rubidium potassium neptunium chloride (Rb2KNpCl6) [P2_1/c] was studied in r2SCAN+U, where its electrons per atom (filled shells, Rb 4p) equals 6.0, its band centre from the valence band top (filled shells, Rb 4p) equals -10.64 eV, its electrons per atom (filled shells, K 3p) equals 6.0, its band centre from the valence band top (filled shells, K 3p) equals -13.22 eV, its electrons per atom (filled shells, Np 6d) equals 1.7 and its electrons per atom (filled shells, Np 5f) equals 4.2. the Y-Pd-Cu compound YPdCu4 [F-43m] was studied in DFT-r2SCAN, where its electrons per atom (filled shells, Y 4d) equals 2.4, its band centre from the Fermi level (filled shells, Y 4d) equals -2.83 eV, its electrons per atom (filled shells, Pd 4d) equals 9.4, its band centre from the Fermi level (filled shells, Pd 4d) equals -2.77 eV, its electrons per atom (filled shells, Cu 3d) equals 9.7 and its band centre from the Fermi level (filled shells, Cu 3d) equals -3.19 eV. SrCrThN4 [P21/m] was studied in DFT-r2SCAN, where its electrons per atom (filled shells, Cr 3d) equals 4.2, its band centre from the valence band top (filled shells, Cr 3d) equals -3.27 eV, its electrons per atom (filled shells, Th 6d) equals 1.6, its band centre from the valence band top (filled shells, Th 6d) equals -2.66 eV, its electrons per atom (filled shells, Th 5f) equals 0.6 and its band centre from the valence band top (filled shells, Th 5f) equals -1.46 eV. Within DFT-r2SCAN, the Nb-Ni-Zn compound Nb2Ni3Zn [Fmmm] is found to have an electrons per atom (filled shells, Nb 4d) of 4.5, a band centre from the Fermi level (filled shells, Nb 4d) of -2.41 eV, an electrons per atom (filled shells, Ni 3d) of 8.8, a band centre from the Fermi level (filled shells, Ni 3d) of -1.83 eV, an electrons per atom (filled shells, Zn 3d) of 9.9 and a band centre from the Fermi level (filled shells, Zn 3d) of -7.37 eV. the Ca-Y-Mg compound CaYMg [P4/nmm] was studied in DFT-r2SCAN, where its electrons per atom (filled shells, Y 4d) equals 2.3 and its band centre from the Fermi level (filled shells, Y 4d) equals -1.00 eV. Within DFT-r2SCAN, yttrium scandium magnesium nitride (YSc2MgN) [P4/mmm] is found to have an electrons per atom (filled shells, Y 4d) of 2.3, a band centre from the Fermi level (filled shells, Y 4d) of -1.49 eV, an electrons per atom (filled shells, Sc 3d) of 1.8, a band centre from the Fermi level (filled shells, Sc 3d) of -1.51 eV, an electrons per atom (filled shells, N 2p) of 4.3 and a band centre from the Fermi level (filled shells, N 2p) of -3.95 eV. lanthanum cobalt telluride (La6CoTe2) [P-62m] was studied in r2SCAN+rVV10, where its electrons per atom (filled shells, La 5d) equals 2.4, its band centre from the Fermi level (filled shells, La 5d) equals -1.59 eV, its electrons per atom (filled shells, La 4f) equals 0.2, its band centre from the Fermi level (filled shells, La 4f) equals -1.25 eV, its electrons per atom (filled shells, Co 3d) equals 7.9 and its band centre from the Fermi level (filled shells, Co 3d) equals -1.48 eV. Sc5CS4 [I4/mmm] was studied in DFT-r2SCAN, where its electrons per atom (filled shells, Sc 3d) equals 1.9, its band centre from the Fermi level (filled shells, Sc 3d) equals -3.54 eV, its electrons per atom (filled shells, C 2p) equals 3.5, its band centre from the Fermi level (filled shells, C 2p) equals -2.29 eV, its electrons per atom (filled shells, S 3p) equals 4.8 and its band centre from the Fermi level (filled shells, S 3p) equals -5.45 eV.